Relaxed structures from a DFT study of Zr at the Σ9 (114)[1-10] symmetric tilt grain boundary in fcc Cu

They can include metastable forms and reference structures, such as a clean host or a free molecule. Learned potentials proposed many of the starting structures, and made any amorphous part.

A slab (Cu215Zr), relaxed in r2SCAN with the first 32 atoms held:
216
Lattice="10.1135 0 0 5.0567 10.727 0 0 0 35.8" pbc="T T F"
Cu 0.633 1.252 16.306
Cu 3.161 1.252 16.306
Cu 5.69 1.252 16.306
Cu 8.218 1.252 16.306
Cu 4.426 5.955 16.878
Cu 6.954 5.955 16.878
Cu 9.482 5.955 16.878
Cu 12.01 5.955 16.878
Cu 6.954 10.02 17.302
Cu 9.482 10.02 17.302
Cu 12.01 10.02 17.302
Cu 14.539 10.02 17.302
Cu 1.897 2.639 17.849
Cu 4.426 2.639 17.849
Cu 6.954 2.639 17.849
Cu 9.482 2.639 17.849
Cu 5.69 8.003 17.95
Cu 8.218 8.003 17.95
Cu 10.746 8.003 17.95
Cu 13.274 8.003 17.95
Cu 3.161 4.656 18.496
Cu 5.69 4.656 18.496
Cu 8.218 4.656 18.496
Cu 10.746 4.656 18.496
Cu 0.633 0.592 18.92
Cu 3.161 0.592 18.92
Cu 5.69 0.592 18.92
Cu 8.218 0.592 18.92
Cu 4.426 6.616 19.492
Cu 6.954 6.616 19.492
Cu 9.482 6.616 19.492
Cu 12.01 6.616 19.492
Cu 5.681 8.277 6.501
Cu 8.21 8.277 6.501
Cu 10.738 8.277 6.501
Cu 13.266 8.277 6.501
Cu 4.417 6.105 6.95
Cu 6.946 6.105 6.95
Cu 12.002 6.105 6.95
Cu 9.474 6.104 6.95
Cu 6.945 10.294 7.476
Cu 9.474 10.294 7.476
Cu 12.002 10.293 7.476
Cu 14.53 10.294 7.476
Cu 3.152 4.06 7.904
Cu 5.681 4.06 7.904
Cu 8.209 4.061 7.904
Cu 10.738 4.06 7.904
Cu 4.417 8.009 8.541
Cu 6.945 8.009 8.541
Cu 9.473 8.009 8.541
Cu 12.002 8.009 8.541
Cu 3.152 1.515 8.581
Cu 5.68 1.514 8.581
Cu 8.209 1.514 8.58
Cu 10.737 1.515 8.58
Cu 4.415 5.664 9.337
Cu 6.944 5.663 9.337
Cu 9.472 5.663 9.337
Cu 12.001 5.664 9.337
Cu 5.682 9.897 9.589
Cu 8.211 9.897 9.589
Cu 10.739 9.897 9.59
Cu 13.267 9.896 9.59
Cu 1.888 3.264 9.946
Cu 4.417 3.264 9.946
Cu 6.945 3.263 9.946
Cu 9.473 3.264 9.946
Cu 5.682 7.436 10.586
Cu 8.21 7.436 10.586
Cu 10.739 7.437 10.585
Cu 13.267 7.437 10.585
Cu 1.893 0.964 10.775
Cu 4.421 0.964 10.775
Cu 6.949 0.963 10.775
Cu 9.478 0.964 10.775
Cu 3.154 5.005 11.399
Cu 5.683 5.005 11.399
Cu 8.211 5.004 11.399
Cu 10.739 5.004 11.399
Cu 4.422 9.293 11.661
Cu 6.95 9.294 11.66
Cu 9.479 9.293 11.661
Cu 12.007 9.293 11.661
Cu 3.159 2.7 12.144
Cu 5.688 2.7 12.143
Cu 8.216 2.7 12.144
Cu 10.744 2.7 12.144
Cu 4.422 6.779 12.631
Cu 6.951 6.778 12.632
Cu 9.48 6.779 12.631
Cu 12.008 6.779 12.632
Cu 0.633 0.368 12.876
Cu 3.161 0.368 12.876
Cu 5.69 0.368 12.876
Cu 8.218 0.367 12.876
Cu 4.425 4.415 13.567
Cu 6.953 4.416 13.567
Cu 9.482 4.416 13.568
Cu 12.01 4.416 13.567
Cu 5.69 8.622 13.688
Cu 8.218 8.622 13.688
Cu 10.746 8.622 13.688
Cu 13.275 8.622 13.688
Cu 1.899 2.119 14.314
Cu 4.428 2.119 14.314
Cu 6.956 2.119 14.314
Cu 9.484 2.119 14.314
Cu 3.162 6.21 14.732
Cu 5.689 6.211 14.731
Cu 8.219 6.211 14.731
Cu 10.747 6.21 14.732
Cu 6.956 10.402 14.882
Cu 9.484 10.402 14.882
Cu 12.013 10.401 14.882
Cu 14.541 10.402 14.883
Cu 4.425 8.118 15.766
Cu 6.954 8.118 15.766
Cu 9.482 8.118 15.766
Cu 12.01 8.118 15.766
Cu 3.16 3.863 15.87
Cu 5.688 3.864 15.871
Cu 8.216 3.863 15.872
Cu 10.745 3.863 15.871
Cu 4.423 9.23 19.931
Cu 6.953 9.231 19.926
Cu 9.483 9.229 19.93
Cu 12.01 9.229 19.932
Cu 3.162 2.755 20.03
Cu 5.691 2.756 20.032
Cu 8.216 2.755 20.033
Cu 10.745 2.755 20.03
Cu 3.166 5.038 20.914
Cu 5.693 5.041 20.915
Cu 8.218 5.041 20.914
Cu 10.746 5.037 20.913
Cu 1.897 0.849 21.069
Cu 6.954 0.849 21.072
Cu 4.428 0.85 21.07
Cu 9.48 0.851 21.07
Cu 5.696 7.487 21.478
Cu 8.214 7.487 21.477
Cu 10.746 7.486 21.483
Cu 13.278 7.486 21.483
Cu 1.897 3.255 22.105
Cu 4.431 3.258 22.108
Cu 6.953 3.261 22.112
Cu 9.477 3.26 22.108
Cu 5.688 9.784 22.232
Cu 8.218 9.784 22.232
Cu 10.746 9.785 22.242
Cu 13.274 9.785 22.241
Cu 4.434 5.734 22.918
Cu 6.954 5.731 22.928
Cu 9.473 5.735 22.918
Cu 12.01 5.732 22.909
Cu 3.162 1.419 23.172
Cu 5.691 1.418 23.18
Cu 8.213 1.419 23.18
Cu 10.74 1.419 23.172
Cu 4.432 8.066 23.644
Cu 9.473 8.066 23.644
Cu 12.009 8.065 23.648
Cu 6.952 8.063 23.652
Cu 3.166 3.932 24.121
Cu 5.689 3.933 24.148
Cu 8.213 3.933 24.148
Cu 10.735 3.932 24.121
Cu 6.948 10.37 24.395
Cu 9.475 10.373 24.411
Cu 12.004 10.369 24.419
Cu 14.534 10.374 24.411
Cu 3.164 6.32 24.997
Cu 5.684 6.34 25.038
Cu 8.216 6.34 25.038
Cu 10.734 6.319 24.996
Cu 1.891 2.083 25.205
Cu 4.421 2.078 25.224
Cu 6.947 2.076 25.232
Cu 9.473 2.079 25.224
Cu 5.689 8.642 25.849
Cu 8.204 8.642 25.85
Cu 10.735 8.624 25.846
Cu 13.271 8.626 25.845
Cu 6.947 4.55 26.218
Cu 12.004 4.471 26.168
Cu 4.415 4.554 26.214
Cu 9.48 4.553 26.215
Cu 0.639 0.329 26.456
Cu 3.138 0.328 26.456
Cu 5.699 0.283 26.498
Cu 8.192 0.284 26.498
Cu 12.003 6.735 27.125
Cu 6.946 6.896 27.23
Cu 3.16 2.655 27.272
Cu 5.679 2.658 27.267
Cu 8.213 2.659 27.267
Cu 10.733 2.657 27.272
Cu 4.391 6.937 27.278
Cu 9.501 6.936 27.278
Cu 6.946 9.431 27.914
Cu 4.498 9.476 27.908
Cu 9.393 9.475 27.91
Zr 12.003 9.123 28.236
Cu 3.148 4.946 28.329
Cu 10.745 4.946 28.329
Cu 5.679 4.953 28.323
Cu 8.213 4.954 28.323
Cu 0.632 0.769 28.872
Cu 3.148 0.769 28.872
Cu 5.663 0.776 28.898
Cu 8.231 0.778 28.897
Cu 1.889 2.936 29.309
Cu 6.946 2.938 29.309
Cu 4.413 2.96 29.318
Cu 9.48 2.962 29.318

A slab (Cu215Zr), relaxed in r2SCAN with the first 32 atoms held:
216
Lattice="10.1135 0 0 5.0567 10.727 0 0 0 35.8" pbc="T T F"
Cu 0.633 1.252 16.306
Cu 3.161 1.252 16.306
Cu 5.69 1.252 16.306
Cu 8.218 1.252 16.306
Cu 4.426 5.955 16.878
Cu 6.954 5.955 16.878
Cu 9.482 5.955 16.878
Cu 12.01 5.955 16.878
Cu 6.954 10.02 17.302
Cu 9.482 10.02 17.302
Cu 12.01 10.02 17.302
Cu 14.539 10.02 17.302
Cu 1.897 2.639 17.849
Cu 4.426 2.639 17.849
Cu 6.954 2.639 17.849
Cu 9.482 2.639 17.849
Cu 5.69 8.003 17.95
Cu 8.218 8.003 17.95
Cu 10.746 8.003 17.95
Cu 13.274 8.003 17.95
Cu 3.161 4.656 18.496
Cu 5.69 4.656 18.496
Cu 8.218 4.656 18.496
Cu 10.746 4.656 18.496
Cu 0.633 0.592 18.92
Cu 3.161 0.592 18.92
Cu 5.69 0.592 18.92
Cu 8.218 0.592 18.92
Cu 4.426 6.616 19.492
Cu 6.954 6.616 19.492
Cu 9.482 6.616 19.492
Cu 12.01 6.616 19.492
Cu 5.681 8.278 6.501
Cu 8.21 8.278 6.501
Cu 10.738 8.278 6.501
Cu 13.266 8.278 6.501
Cu 6.945 6.105 6.949
Cu 4.417 6.105 6.95
Cu 9.474 6.105 6.95
Cu 12.002 6.105 6.951
Cu 6.945 10.294 7.476
Cu 9.473 10.293 7.476
Cu 12.002 10.294 7.476
Cu 14.53 10.294 7.476
Cu 3.152 4.061 7.904
Cu 5.68 4.061 7.905
Cu 8.209 4.06 7.904
Cu 10.737 4.06 7.904
Cu 4.416 8.009 8.541
Cu 6.945 8.009 8.541
Cu 9.474 8.009 8.541
Cu 12.001 8.009 8.541
Cu 3.152 1.515 8.579
Cu 5.68 1.515 8.58
Cu 8.209 1.515 8.58
Cu 10.737 1.515 8.581
Cu 4.415 5.664 9.337
Cu 6.944 5.664 9.337
Cu 9.472 5.664 9.337
Cu 12.001 5.664 9.338
Cu 5.683 9.897 9.589
Cu 8.21 9.897 9.589
Cu 10.739 9.897 9.59
Cu 13.268 9.897 9.59
Cu 1.888 3.264 9.946
Cu 4.416 3.264 9.946
Cu 6.945 3.264 9.946
Cu 9.473 3.264 9.946
Cu 5.682 7.437 10.585
Cu 8.21 7.437 10.585
Cu 10.739 7.437 10.586
Cu 13.267 7.437 10.585
Cu 1.893 0.964 10.775
Cu 4.42 0.964 10.774
Cu 6.95 0.964 10.774
Cu 9.478 0.964 10.775
Cu 3.154 5.005 11.399
Cu 5.683 5.005 11.398
Cu 8.211 5.005 11.399
Cu 10.739 5.005 11.399
Cu 4.422 9.293 11.661
Cu 6.95 9.294 11.661
Cu 9.479 9.294 11.661
Cu 12.007 9.293 11.662
Cu 3.159 2.7 12.144
Cu 5.688 2.7 12.143
Cu 8.216 2.7 12.144
Cu 10.745 2.7 12.144
Cu 4.423 6.779 12.631
Cu 6.951 6.779 12.631
Cu 9.479 6.779 12.632
Cu 12.008 6.779 12.633
Cu 0.633 0.368 12.876
Cu 3.162 0.368 12.876
Cu 5.69 0.368 12.874
Cu 8.218 0.368 12.876
Cu 4.426 4.416 13.566
Cu 6.953 4.416 13.567
Cu 9.482 4.416 13.567
Cu 12.01 4.416 13.567
Cu 5.69 8.622 13.688
Cu 8.219 8.623 13.688
Cu 10.747 8.623 13.689
Cu 13.275 8.622 13.688
Cu 1.899 2.12 14.315
Cu 4.427 2.12 14.314
Cu 6.955 2.119 14.314
Cu 9.484 2.119 14.314
Cu 3.162 6.211 14.731
Cu 5.69 6.211 14.73
Cu 8.217 6.21 14.732
Cu 10.746 6.211 14.732
Cu 6.957 10.402 14.882
Cu 9.485 10.402 14.882
Cu 12.013 10.402 14.882
Cu 14.541 10.402 14.882
Cu 4.425 8.118 15.766
Cu 6.953 8.119 15.765
Cu 9.48 8.118 15.766
Cu 12.01 8.118 15.767
Cu 3.159 3.863 15.87
Cu 5.687 3.863 15.87
Cu 8.216 3.862 15.87
Cu 10.744 3.863 15.871
Cu 4.426 9.232 19.927
Cu 6.954 9.232 19.928
Cu 9.482 9.224 19.923
Cu 12.01 9.224 19.923
Cu 3.158 2.755 20.031
Cu 5.691 2.754 20.033
Cu 8.223 2.755 20.032
Cu 10.747 2.756 20.035
Cu 3.16 5.038 20.915
Cu 5.691 5.039 20.915
Cu 8.222 5.037 20.915
Cu 10.748 5.035 20.915
Cu 1.894 0.85 21.072
Cu 4.422 0.846 21.065
Cu 6.958 0.846 21.065
Cu 9.488 0.85 21.071
Cu 5.691 7.504 21.48
Cu 8.217 7.485 21.485
Cu 10.747 7.475 21.486
Cu 13.278 7.485 21.485
Cu 1.894 3.256 22.118
Cu 4.422 3.255 22.105
Cu 6.958 3.255 22.106
Cu 9.486 3.257 22.119
Cu 8.212 9.78 22.229
Cu 10.746 9.77 22.212
Cu 13.281 9.781 22.229
Cu 5.69 9.793 22.255
Cu 4.431 5.75 22.907
Cu 6.949 5.749 22.908
Cu 9.482 5.73 22.922
Cu 12.009 5.731 22.922
Cu 3.154 1.407 23.17
Cu 5.687 1.408 23.153
Cu 8.222 1.407 23.171
Cu 10.744 1.413 23.191
Cu 4.432 8.08 23.669
Cu 6.943 8.079 23.667
Cu 9.472 8.062 23.651
Cu 12.017 8.063 23.651
Cu 3.172 3.947 24.123
Cu 5.687 3.924 24.118
Cu 8.202 3.946 24.124
Cu 10.743 3.946 24.158
Cu 9.484 10.356 24.375
Cu 12 10.356 24.376
Cu 6.937 10.373 24.462
Cu 14.545 10.374 24.463
Cu 3.179 6.34 25.008
Cu 5.686 6.302 25.008
Cu 8.192 6.341 25.01
Cu 10.742 6.354 25.014
Cu 1.904 2.099 25.211
Cu 4.427 2.071 25.201
Cu 6.94 2.071 25.201
Cu 9.465 2.098 25.212
Cu 10.737 8.627 25.846
Cu 5.681 8.587 25.918
Cu 8.187 8.61 25.886
Cu 13.287 8.61 25.884
Cu 4.428 4.495 26.21
Cu 6.939 4.494 26.21
Cu 9.437 4.62 26.194
Cu 12.044 4.62 26.193
Cu 3.248 0.254 26.449
Cu 5.683 0.28 26.448
Cu 8.12 0.252 26.451
Zr 0.629 0.394 26.962
Cu 10.739 2.937 27.225
Cu 4.422 6.783 27.224
Cu 6.938 6.782 27.226
Cu 9.461 6.889 27.245
Cu 12.012 6.889 27.245
Cu 3.128 2.594 27.251
Cu 5.682 2.6 27.263
Cu 8.237 2.593 27.25
Cu 9.501 9.379 27.916
Cu 11.974 9.38 27.915
Cu 4.356 9.164 28.095
Cu 7.004 9.161 28.098
Cu 3.139 4.848 28.344
Cu 5.682 4.843 28.344
Cu 8.224 4.848 28.344
Cu 10.738 5.015 28.395
Cu 3.065 0.624 28.841
Cu 8.296 0.623 28.842
Cu 5.681 0.69 28.841
Cu 1.858 2.764 29.287
Cu 4.401 2.815 29.293
Cu 6.963 2.814 29.293
Cu 9.506 2.763 29.288
Cu 0.624 0.473 29.492
